{"compound": "Fe2GeS4", "space_group": "Pnma, No. 62", "method": "HSE", "theoretical direct gap Eg^dir [eV]": 2.09, "experiment": "band gap = 1.36 eV (direct)"}
{"compound": "HfI2", "space_group": "P63/mmc, No. 194", "method": "HSE06+D3", "theoretical direct gap Eg^dir [eV]": 1.68, "density ρ [g/cm³]": 8.50, "energy relative to competing phases [meV atom⁻¹]": 20}